First-principles data

scission of a ring bond in cyclo[CCCCH(O)CH]*, yielding CCHCH(O)CC*, on Ru(10-15) by rev-vdW-DF2 (remark: this method missed its lab check) -> reaction barrier measured from the adsorbed reactant 0.72 eV
vacancy-compensated Mg-doped wurtzite Al0.67Sc0.33N (Mg on 6.25% of cation sites, vacancies on 2.08% of N sites), stress-free, one Al29Sc16Mg3N47 SQS, most favourable unconstrained ferroelectric reversal path identified in a cell of 48 f.u. by HSE06 on r2SCAN+rVV10 geometries -> theoretical Eg (at the transition state) 1.5 eV
CH3CCH on Si-terminated Mo3Si(110) by r2SCAN+rVV10//rev-vdW-DF2 (remark: the same calculation in rev-vdW-DF2 missed its lab check on binding energies) -> G_ads (harmonic), 10 Pa, 200 °C -0.98 eV, G_ads (harmonic), 10 Pa, 300 °C -0.72 eV, G_ads (harmonic), 10 Pa, 400 °C -0.45 eV
gallium-doped tetragonal Hf0.5Zr0.5O2 (space group P42/nmc) with Ga on 6.25% of its cation sites and compensating vacancies on 1.56% of its O sites, epitaxial constraint: polar phase (001), biaxial strain +1%, orientation of lowest energy for this phase, 1 SQS, Hf15Zr15Ga2O63 by r2SCAN+rVV10 (remark: this method missed its lab check; the tetragonal cell is distorted, and is tetragonal only on average; the atoms moved further after the cell was relaxed, which leaves some stress) -> mean static dielectric constant at fixed strain 33.4, out-of-plane static dielectric constant (constant strain, c axis in plane) 36.6, smallest principal component of the clamped static dielectric tensor 18.8, median principal value of the static relative permittivity tensor, constant strain 36.6, highest principal component of the static clamped-strain permittivity 44.8
monoclinic (P21/c) Hf0.5Zr0.5O2 with V on 12.5% of cation sites and N on 6.25% of anion sites, cell and ions relaxed to zero stress, single Hf14Zr14V4O60N4 SQS cell by DFT-r2SCAN -> mean static dielectric constant at fixed strain 20.7, smallest principal component of the clamped static dielectric tensor 16.9, median principal value of the static relative permittivity tensor, constant strain 22.0, highest principal component of the static clamped-strain permittivity 23.2
fluorinated beta-Ga2O3(010), 11.6 F/nm², ligand transfer F* + HI → I* + HF, which hands I to a top Ga atom (originally bonded to 3 F and 2 O), 1.37 nm² supercell by RPBE//r2SCAN+rVV10 (remark: not checked against measurements; the surface is metastable, as it has a lower form) -> binding energy of the reactant on the surface before reaction (negative if bound) -0.16 eV, energy change from the separated reactants to the products as adsorbed, desorption not included -0.46 eV, overall reaction energy for the lowest-energy surface structure found, separated reactants to separated products -0.49 eV
gaseous La(NH2)⁺, doublet, cation of: amidolanthanum by ωB97X-D3(BJ) -> zero-point vibrational energy 0.630 eV
AlMe3 adsorbed on amorphous HfO2 with 6.7 F per nm², adsorbed without dissociation, 0.84/nm² by r2SCAN+rVV10 (remark: one small patch, and a learned potential made the glass; the surface is metastable, as it has a lower form) -> shortest C_ads–Hf_surf bond distance 2.61 Å, shortest Al_ads–O_surf bond distance 1.89 Å, largest change in Al-C bond length on adsorption 0.098 Å
the transition state of the gas-phase ligand exchange Rh(CH2CHCHCH2)Cp + AlCl3 → Rh(CH2CHCHCH2)Cl + AlCpCl2, singlet path, step 1 of 2 by ωB97X-D3(BJ) -> length of the Rh–C bond that is cleaved in the reaction 2.20 Å, rhodium-carbon bond order from Mayer analysis for the bond that the reaction breaks 1.20, length of the Al–Cl bond that is cleaved in the reaction 2.15 Å, aluminum-chlorine bond order from Mayer analysis for the bond that the reaction breaks 0.94, separation of the rhodium and chlorine atoms between which the reaction forms a bond 2.89 Å, Mayer bond order of the Rh–Cl bond formed in the reaction 0.21
rutile TiO2 with 2 N for O and 1 O vacancy in 16 formula units, lowest arrangement found, stress-free, space group Cm by DFT-PBEsol (remark: not checked against measurements) -> lowest zone-centre optical mode frequency (47-atom cell, LO–TO splitting neglected) 54 1/cm, Gamma-point frequency of the top optical branch (47-atom cell, nonanalytic term omitted) 933 1/cm
single Fe atom on Se-deficient freestanding monolayer 1H-WSe2, one Se atom removed from the top surface, deposited from above, final relaxed position by r2SCAN+rVV10 -> Bader charge of Fe 0.35 e, Fe magnetic moment (Hirshfeld) 3.28 Bohr magnetons, M_tot 4 Bohr magnetons, d_min(Fe–W) 2.55 Å
wz-AlN:Ca,Ti with 16.7% Ca and 16.7% Ti as percentages of all cation sites, (0001) film, equibiaxial strain 0%, one SQS realization, cell contents Al32Ca8Ti8N48 by DFT-r2SCAN (remark: the same calculation in r2SCAN+rVV10 missed its lab check) -> k_t² 6.4 %
reaction TiCl* + H* → Ti* + HCl* on Si-terminated C49-TiSi2(021) (axes a < c < b) by RPBE//rev-vdW-DF2 -> E_act vs. separately adsorbed reactants 2.55 eV
surface step RuF4(ads) → RuF3(ads) + F(ads) on CsCl-structured RuSi(110) with mixed Ru/Si termination by harmonic transition-state theory on rev-vdW-DF2 (remark: this method missed its lab check on barriers; the barrier may be too low, as DFT didn't follow the whole path; the barrier may be far too high, as the path may not begin at the reactant's lowest pose) -> log10 of the forward rate constant in s⁻¹ at 200 °C 6.3, log10 of the forward rate constant in s⁻¹ at 300 °C 7.6, log10 of the forward rate constant in s⁻¹ at 400 °C 8.5, common logarithm of the rate constant of the back reaction in s⁻¹ per site, at 300 °C and unit coverages 1.4
amorphous Si36O75H6 cell representing SiO2 with one OH per six silicon atoms, reaction Si-O + H2O → Si-OH + H-O of one molecule with one Si-O bond, scission of a representative 1.62 Å bond, with 4 O around the attacked silicon and 2 Si subtending 142° at the leaving oxygen by rev-vdW-DF2 on r2SCAN+rVV10 geometries (remark: barely checked against measurements; the glass is a bond-switching model; probably about 0.2 eV too low, to judge by coupled cluster on molecules) -> ΔE‡ (relative to the separated gas molecule and glass) 1.13 eV, Ea (from the molecule's lowest state next to the bond) 1.81 eV
polar orthorhombic (Pca21) ZrO2 with Sr on 3.12% of the cation sites and Mo on 3.12% of the cation sites, stress-free, one quasi-random Zr30SrMoO64 cell by DFT-HSE06 (remark: not checked against measurements) -> theoretical Eg (counting any defect levels) 3.5 eV